Compound; Space group; Case; Theory; Remark; Result
YbRu2Ge2; I4/mmm; (100) slab, slab thickness = 10.5 Å; HSEsol; doubtful: it includes the strain energy of another functional's geometry; surface energy σ 2.03 J/m2
NaIBr3; P-1; sulfur on the bromine site (3-fold site), 1 in every 18 substituted; HSE06; -; "calculated energy gap between occupied and unoccupied states 1.335 eV; total spin magnetic moment of the cell 1 Bohr magnetons; largest local spin magnetic moment μ_spin 0.487 Bohr magnetons"
Pt2Ag3; P42/m; (001) slab, slab thickness = 8.0 Å; r²SCAN+SOC; doubtful: it includes the strain energy of another functional's geometry; surface energy σ 1.45 J/m2
Li8Be4SnGe3; P-43m; -; WC; doubtful: it includes the strain energy of another functional's geometry; mixing energy relative to Li2BeSn and Li2BeGe in the F-43m structure 9.622 meV per atom
TmMn2Ge2; I4/mmm; (100) surface, 3.9 Å film; MACE-MPA-0 (machine-learned potential); -; surface energy σ 1.57 J/m2
WMoS3Se; Imm2; neutral molybdenum monovacancy (site 2 of 2), 24-atom simulation cell; r²SCAN+D3(BJ); doubtful: the moment doesn't fit the electron count, so bands are partly filled on this k-mesh; "total spin magnetic moment of the cell 2.719 Bohr magnetons; largest local spin magnetic moment μ_spin 0.258 Bohr magnetons"
Cs2ZnSi; Cmcm; (010) slab, slab thickness = 7.8 Å; PBEsol; doubtful; work function φ 1.56 eV
YIr5; P6/mmm; -; PBEsol; -; density of states N(E) averaged over approximately EF ± 0.4 eV 1.252 states/eV per atom
Hf2VS6; R-3; -; r²SCAN+rVV10; -; "density of states N(E) averaged over approximately EF ± 0.2 eV 0.362 states/eV per atom; spin polarisation near the Fermi level 91.63 %; largest local spin magnetic moment μ_spin 1.193 Bohr magnetons"
La2RhBi4; P-4m2; neutral bismuth monovacancy (site 1 of 3), 28-atom simulation cell; HSE06; -; density of states N(E) averaged over approximately EF ± 0.4 eV 0.500 states/eV per atom
L12 TiPd3; -; manganese on the titanium site, 1 in every 8 substituted; PBEsol; -; substitution energy 1.37 eV
Pd3S2; R32; -; PBEsol+DMFT; -; "maximum long-time d-shell magnetic moment in the paramagnetic phase 0.035 Bohr magnetons; max. d-shell μ_inst 0.860 Bohr magnetons; effective mass enhancement 1.096"
gamma-CuTi-type TiAg; -; tungsten on the silver site, 1 in every 16 substituted; LDA; doubtful: it includes the strain energy of another functional's geometry; substitution energy 2.05 eV
BaEuTi2O5; I4mm; -; MACE-MPA-0 (machine-learned potential); -; volume per atom 14.1 Å3/atom
SrCaNCl; R3m; (11-20) slab, slab thickness = 11.2 Å; PET-OMAD-S (machine-learned potential); -; surface energy σ 0.85 J/m2
Sr3FeN3; P63/m; -; PBEsol+DMFT; -; "maximum long-time d-shell magnetic moment in the paramagnetic phase 2.248 Bohr magnetons; max. d-shell μ_inst 2.615 Bohr magnetons"
HfW2MoSi7As; Amm2; pair in the close arrangement; WC; doubtful: it includes the strain energy of another functional's geometry; E_int of the pair (< 0 for attraction) 0.006 eV
CoCu2Al4; R-3m; -; r²SCAN+rVV10; -; "density of states N(E) averaged over approximately EF ± 0.4 eV 0.391 states/eV per atom; spin polarisation near the Fermi level -25.22 %; largest local spin magnetic moment μ_spin 1.105 Bohr magnetons"
AgAlO2; P63/mmc; palladium on the aluminum site, 1 in every 8 substituted; OFR2; doubtful: the moment doesn't fit the electron count, so bands are partly filled on this k-mesh; "total spin magnetic moment of the cell 0.866 Bohr magnetons; largest local spin magnetic moment μ_spin 0.475 Bohr magnetons"
AgLiCdSiSe4; I-4; -; RS-DDH; -; median photon energy of the optical transitions 6.310 eV
Fe3Ge; Pm-3m; (311) slab, slab thickness = 4.3 Å; PBEsol+DMFT; doubtful: the cells may differ in a second way, such as a distortion that only some of them made, so their differences needn't come from the stated change; "maximum long-time d-shell magnetic moment in the paramagnetic phase 2.193 Bohr magnetons; max. d-shell μ_inst 2.531 Bohr magnetons"
BaSrSnO4; Cmcm; Na substituting for Sr, 1 in 6; HSE06; -; "calculated widest gap in the density of states around EF 3.983 eV; calculated energy gap between occupied and unoccupied states 0.091 eV; total spin magnetic moment of the cell 1 Bohr magnetons; largest local spin magnetic moment μ_spin 0.143 Bohr magnetons"
BaCa3Se4; P4/mmm; (110) slab, slab thickness = 9.2 Å; r2SCAN; -; electron affinity (EA) 2.06 eV
MgCd5La8Ge2; I4/mmm; -; r2SCAN; -; enthalpy of formation -0.47 eV atom⁻¹
CaO2; Pna21; (010) surface, 3.6 Å film; HSE06; -; electron affinity (EA) 1.70 eV
Ti2Pt3S5Se5; P3m1; neutral sulfur-on-titanium antisite (next to 6 S), 45-atom simulation cell; HSE06+D3(BJ); doubtful: the average over energy may be far from the value at the Fermi level itself, and can even change the other way; density of states N(E) averaged over approximately EF ± 0.4 eV 0.100 states/eV per atom
Ba2CaRuFe2O9; P-3m1; -; PBEsol; doubtful: the cell and its end members may not have kept one structure; mixing energy relative to Ba3RuFe2O9 and Ca3RuFe2O9 in the P-3m1 structure 8.598 meV per atom
Si6Ge5Sn; Pm; boron on the silicon site (site 4 of 6), 1 in every 24 substituted; LDA; doubtful: it includes the strain energy of another functional's geometry; substitution energy 0.75 eV
Zr3TiSeTe7; P3m1; neutral titanium-on-tellurium antisite (site 2 of 7), 36-atom simulation cell, with respect to the elemental phases; GAM; doubtful: it includes the strain energy of another functional's geometry; defect formation energy 3.41 eV
Sr2Pt5Ag5; Pmmm; Au substituting for Pt (next to 5 Ag and 3 Pt), 1 in 10; r2SCAN; -; "unit-cell edge length a 4.514 angstrom; lattice constant b 5.535 angstrom; lattice parameter c 9.589 angstrom; mean distance between the dopant and its 8 nearest neighbours 2.793 angstrom; volumetric strain based on volume per atom 0.789 %"
MgSiO3 post-perovskite; -; selenium on the magnesium site, doped with 8.33% selenium; HSE06; -; "unit-cell edge length a 2.674 angstrom; lattice constant b 9.206 angstrom; lattice parameter c 6.786 angstrom; mean distance between the dopant and its 8 nearest neighbours 2.329 angstrom; volumetric strain based on volume per atom 3.284 %"
FrLiZnPo2; I-4m2; -; PET-MAD-S 1.6 (machine-learned potential); -; volume per atom 34.8 Å3/atom